AgZnPO<sub>4</sub> (space group I-4) by DFT (PBEsol) → lowest optical phonon at the zone centre (negative if imaginary) 48.83 cm⁻¹, mean lattice thermal conductivity at 300 K 0.979 W/(m K), lattice thermal conductivity across the c axis at 300 K 1.027 W/(m K), lattice thermal conductivity along the c axis at 300 K 0.881 W/(m K), mean lattice thermal conductivity at 300 K with a single isotope of each element 0.980 W/(m K)
La<sub>2</sub>P (space group Pnnm) by r2SCAN meta-GGA → lowest optical phonon at the zone centre (negative if imaginary) 39.77 cm⁻¹
Cd<sub>3</sub>HgTe<sub>4</sub> (space group R3m), uniaxial [1-100] strain of +2.25% by Stillinger-Weber (force field) → lowest optical phonon at the zone centre (negative if imaginary) 31.26 cm⁻¹
InSnAs (space group F-43m) by PBEsol+D3(BJ) → lowest optical phonon at the zone centre (negative if imaginary) 66.11 cm⁻¹
Ti<sub>3</sub>MnFe<sub>2</sub> (space group P4/mmm) by r2SCAN meta-GGA → lowest optical phonon at the zone centre (negative if imaginary) 132.3 cm⁻¹
VNb2TaC4 (space group Pmmm) by DFT (PBEsol) → lowest optical phonon at the zone centre (negative if imaginary) 111.6 cm⁻¹
Rb<sub>4</sub>SeTe (space group R-3m), -3.6% (11-20) biaxial strain, out-of-plane dimension fixed by DFT (PBEsol) → lowest optical phonon at the zone centre (negative if imaginary) 32.35 cm⁻¹, mean electronic relative permittivity 3.529, long-wavelength refractive index (mean over directions) 1.879
Hf<sub>2</sub>PdAl<sub>3</sub> (space group R-3m) by MACE-MPA-0 (machine-learned potential) → lowest optical phonon at the zone centre (negative if imaginary) 94.33 cm⁻¹
Ba2HfSe4 (space group I4/mmm), +1% biaxial strain in the (001) plane by r2SCAN meta-GGA → lowest optical phonon at the zone centre (negative if imaginary) 27.33 cm⁻¹
CuNiZn<sub>2</sub> (space group P4/mmm) by DFT (PBEsol) → lowest optical phonon at the zone centre (negative if imaginary) 139.8 cm⁻¹, resistivity from phonons at 300 K (in the basal plane) 5.834 μΩ cm, resistivity from phonons at 300 K (along c) 5.050 μΩ cm, electron-phonon coupling constant λ 0.233, electrons' mean free path at 300 K 13.82 nm
TaWNb<sub>2</sub>C<sub>4</sub> (space group P3m1) by DFT (PBEsol) → lowest optical phonon at the zone centre (negative if imaginary) 84.25 cm⁻¹, resistivity from phonons at 300 K (in the basal plane) 32.70 μΩ cm, resistivity from phonons at 300 K (along c) 122.3 μΩ cm, electron-phonon coupling constant λ 0.904, electrons' mean free path at 300 K 2.323 nm
Pd<sub>4</sub>S (space group P-42<sub>1</sub>c), uniaxial [100] strain of +3.6% by HSE03 → lowest optical phonon at the zone centre (negative if imaginary) 38.25 cm⁻¹